DFT results

Compound  Case  Method  Remark  Result
a-SiO2 with an OH site density of 4.1 sites/nm²  reaction O-H* + Mo(cht)(CO)3 → O-Mo(CO)3(cht·H)* (Mo(cht)(CO)3 = tricarbonyl(cycloheptatriene)molybdenum) at a full inhibitor layer of acetic acid (bound by AcOH + OH* → C2H3O2* + H2O; 3.4 per nm²), less one molecule per cell,, surface cell area 1.45 nm², p = 10 Pa  transition-state theory on r2SCAN+rVV10  not checked against measurements; one patch of a glass that a learned potential made; the product can fall back, so it assumes a further step that takes 1 s; the slab has a lower form; with estimated vibrations  log10 of the net rate per site in s⁻¹, ignoring competing reactions (150 °C) -10.6; log10 of the net rate per site in s⁻¹, ignoring competing reactions (250 °C) -11.3; log10 of the net rate per site in s⁻¹, ignoring competing reactions (350 °C) -11.8
bare Ru(0001)  reaction [C2H5O]* + Ru(dmbd)(CO)3 → [C2H5O]Ru(dmbd)(CO)2* + CO (Ru(dmbd)(CO)3 = tricarbonyl(2,3-dimethylbutadiene)ruthenium) at a full inhibitor layer of ethanol (bound by EtOH → C2H5O* + ½ H2; 5.7 per nm²), 1.57 nm² cell, gas at 10 Pa  transition-state theory on r2SCAN+rVV10  not checked against measurements; a spectator ligand has slipped on or left its metal; an unconfirmed saddle; other bonds change too; the separated products may be too high; with estimated vibrations  log10 of the net rate per site in s⁻¹, ignoring competing reactions (150 °C) -20.4; log10 of the net rate per site in s⁻¹, ignoring competing reactions (250 °C) -17.0; log10 of the net rate per site in s⁻¹, ignoring competing reactions (350 °C) -14.7
amorphous Si3N4 with 4.3×10¹⁴ cm⁻² NH2 and 4.3×10¹⁴ cm⁻² NH  reaction N-H* + HfCpCl3 → N-Hf(C5H5)Cl2* + HCl (HfCpCl3 = trichloro(cyclopentadienyl)hafnium) at a full inhibitor layer of acetic acid (bound by AcOH + NH2* → C2H3O2* + NH3; 4.3 per nm²), less one molecule per cell,, surface cell area 1.16 nm², p = 10 Pa  transition-state theory on rev-vdW-DF2//r2SCAN+rVV10  not checked against measurements; its edge-sharing tetrahedra may be unusually reactive; one patch of a glass that a learned potential made; the slab has a lower form; with estimated vibrations  log10 of the net rate per site in s⁻¹, ignoring competing reactions (150 °C) -9.5; log10 of the net rate per site in s⁻¹, ignoring competing reactions (250 °C) -8.3; log10 of the net rate per site in s⁻¹, ignoring competing reactions (350 °C) -7.4
clean (111) surface of copper  reaction HfCp(NMe2)3 → Hf(C5H5)(NMe2)2* + NMe2* (HfCp(NMe2)3 = (cyclopentadienyl)tris(dimethylamido)hafnium) at a full inhibitor layer of hexafluoroacetylacetone (enol) (bound by Hhfac → C5HO2F6* + ½ H2; 2.7 per nm²), less one molecule per cell,, surface cell area 1.48 nm², p = 10 Pa  transition-state theory on rev-vdW-DF2//r2SCAN+rVV10  not checked against measurements; an unconfirmed saddle; the inhibitors move aside, over an unknown barrier; the product can fall back, so it assumes a further step that takes 1 s; with estimated vibrations  log10 of the net rate per site in s⁻¹, ignoring competing reactions (150 °C) -21.6; log10 of the net rate per site in s⁻¹, ignoring competing reactions (250 °C) -20.8; log10 of the net rate per site in s⁻¹, ignoring competing reactions (350 °C) -20.2
a-Al2O3 with an OH site density of 7.2 sites/nm²  reaction [C6H13S]* + MoO2Cl2 → Cl* + [C6H13S]MoO2Cl at a full inhibitor layer of hexanethiol (bound by HexSH + OH* → C6H13S* + H2O; 4.5 per nm²), surface cell area 1.11 nm², p = 10 Pa  transition-state theory on r2SCAN+rVV10  not checked against measurements; from a constrained structure, not a true saddle; one patch of a glass that a learned potential made; the separated products may be too high; the slab has a lower form; with estimated vibrations  log10 of the net rate per site in s⁻¹, ignoring competing reactions (250 °C) -0.6; log10 of the net rate per site in s⁻¹, ignoring competing reactions (400 °C) -0.5; log10 of the net rate per site in s⁻¹, ignoring competing reactions (550 °C) -0.4
a-HfO2 with an OH site density of 6.7 sites/nm²  reaction butanal → butanal* (bound by its C and its O), surface cell area 1.19 nm², p = 10 Pa  transition-state theory on optB88-vdW//r2SCAN+rVV10  r2SCAN+rVV10 missed its lab check on sticking probabilities; one patch of a glass that a learned potential made; the product can fall back, so it assumes a further step that takes 1 s; with estimated vibrations  log10 of the net rate per site in s⁻¹, ignoring competing reactions (150 °C) -5.2; log10 of the net rate per site in s⁻¹, ignoring competing reactions (250 °C) -6.6; log10 of the net rate per site in s⁻¹, ignoring competing reactions (350 °C) -7.7; log10 of the net rate per site in s⁻¹, ignoring competing reactions (450 °C) -8.5
clean (110) surface of tungsten  reaction Mo(CO)6 → Mo(CO)5* + CO* at a full inhibitor layer of ethanethiol (bound by EtSH → C2H5S* + ½ H2; 6.1 per nm²), less one molecule per cell,, surface cell area 1.48 nm², p = 10 Pa  transition-state theory on r2SCAN+rVV10  not checked against measurements; from a constrained structure, not a true saddle; other bonds change too; the inhibitors move aside, over an unknown barrier; the top may be a constrained point on the way into the layer; with estimated vibrations  log10 of the net rate per site in s⁻¹, ignoring competing reactions (150 °C) 1.3; log10 of the net rate per site in s⁻¹, ignoring competing reactions (250 °C) 1.0; log10 of the net rate per site in s⁻¹, ignoring competing reactions (350 °C) 0.8
clean (100) surface of TiN  reaction Mo(NMe2)4 → C8H23MoN4* + H* (by C-H scission, on the surface's metal atoms; Mo(NMe2)4 = tetrakis(dimethylamido)molybdenum), surface cell area 1.16 nm², p = 10 Pa  transition-state theory on optB88-vdW//r2SCAN+rVV10  r2SCAN+rVV10 missed its lab check on sticking probabilities; assumes that the H is carried off; crowded by its periodic images; other bonds change too; the path was followed in a higher electronic state  log10 of the net rate per site in s⁻¹, ignoring competing reactions (150 °C) 4.2; log10 of the net rate per site in s⁻¹, ignoring competing reactions (250 °C) 4.1; log10 of the net rate per site in s⁻¹, ignoring competing reactions (350 °C) 4.1; log10 of the net rate per site in s⁻¹, ignoring competing reactions (450 °C) 4.1
hydroxylated monoclinic ZrO2(-111) with 4.5 bridging OH nm⁻²  reaction O-H* + HfCl4 → O-HfCl3* + HCl at a full inhibitor layer of (dimethylamino)trimethylsilane (bound by SiMe3(NMe2) + H* → SiC3H9* + C2H7N; 3.0 per nm²), less one molecule per cell,, surface cell area 1.33 nm², p = 10 Pa  transition-state theory on HSE06-D3(BJ)//r2SCAN+rVV10  not checked against measurements; with estimated vibrations  log10 of the net rate per site in s⁻¹, ignoring competing reactions (150 °C) 3.6; log10 of the net rate per site in s⁻¹, ignoring competing reactions (250 °C) 4.1; log10 of the net rate per site in s⁻¹, ignoring competing reactions (350 °C) 4.1
clean (001) surface of C54-type TiSi2  reaction HfCpCl3 → Hf(C5H5)Cl2* + Cl* (HfCpCl3 = trichloro(cyclopentadienyl)hafnium), surface cell area 1.57 nm², p = 10 Pa  transition-state theory on rev-vdW-DF2//r2SCAN+rVV10  this method missed its lab check on sticking probabilities; an upper limit; includes a rearrangement of the surface; no saddle was found; other bonds change too; the slab has a lower form  log10 of the net rate per site in s⁻¹, ignoring competing reactions (150 °C) 4.1; log10 of the net rate per site in s⁻¹, ignoring competing reactions (250 °C) 4.1; log10 of the net rate per site in s⁻¹, ignoring competing reactions (350 °C) 4.1; log10 of the net rate per site in s⁻¹, ignoring competing reactions (450 °C) 4.0
amorphous TiO2 with 4.1 OH per nm²  reaction O-H* + HfCpCl3 → O-HfCl3* + CpH (HfCpCl3 = trichloro(cyclopentadienyl)hafnium), 1.46 nm² cell, gas at 10 Pa  transition-state theory on optB88-vdW//r2SCAN+rVV10  r2SCAN+rVV10 missed its lab check on sticking probabilities; one patch of a glass that a learned potential made; with estimated vibrations  log10 of the net rate per site in s⁻¹, ignoring competing reactions (150 °C) 1.4; log10 of the net rate per site in s⁻¹, ignoring competing reactions (250 °C) 3.2; log10 of the net rate per site in s⁻¹, ignoring competing reactions (350 °C) 2.6; log10 of the net rate per site in s⁻¹, ignoring competing reactions (450 °C) 1.9